Computed values

[HISS] (11-20)-oriented Co5Pd3 surface (space group P3m1, #156), 6.5 Å slab (remark: doubtful: it includes the strain energy of another functional's geometry): γ_surf = 1.4 J/m^2
[PET-OMAD-S (machine-learned potential)] Mg2AgGeTe4 (space group I-42m, #121), Si atom occupying a Ge lattice site (SiGe), 1 in every 5 substituted: substitution energy = 0.1 eV
[DFT (r2SCAN)] (010)-oriented Ag3GaAl2 surface (space group Pmmn, #59), 13.1 Å slab: average nearest-neighbor distance = 2.693 Å, slab thickness between the outermost nuclei = 11.47 Å, shortest interatomic distance d_min = 2.619 Å
[HISS+SOC] (100)-oriented Pd2Al surface (space group Pnma, #62), 10.8 Å slab: workfunction = 4.3 eV
[hybrid DFT (HSE06)] (010)-oriented ordered Sc0.6In0.2Ga0.2N surface (space group Imm2, #44), 9.0 Å slab: computed band gap E_g = 2.1 eV
[hybrid DFT (HSE06)] In3AlP3As (space group Cm): computed largest energy gap near the Fermi level = 1.676 eV, computed energy separation between the highest filled and lowest empty states = 1.676 eV
[DFT-PBEsol] Y6UO12 (space group R-3), S substituting for O (4-fold site), 1 in 24: substitution energy = 4.1 eV
[hybrid DFT (HSE06)] (001)-oriented uranium dibismuthide surface (space group P4/nmm, #129), 8.8 Å slab (remark: not the ground state; doubtful: it includes the strain energy of another functional's geometry): γ_surf = 0.5 J/m^2
[SG4] (11-20)-oriented V2ZnN surface (space group R-3m, #166), 5.7 Å slab: workfunction = 3.6 eV
[optB86b-vdW] BaAg4Zn (space group P-6m2, #187): mean density of states in a window of roughly ±0.4 eV centred on E_F = 0.422 states/eV per atom
[DFT (r2SCAN)] ScBiTe3, neutral vacancy on the Sc sublattice (VSc) in a sheet, supercell size: 35 atoms (remark: doubtful): E_vac − E_CBM = 5.8 eV
[HSE06+D3(BJ)] Nb2WReSe8 (space group Pmm2, #25): mean density of states in a window of roughly ±0.4 eV centred on E_F = 0.238 states/eV per atom, spin polarization around the Fermi energy = -42.55 %, maximum site-projected spin moment = 0.597 Bohr magnetons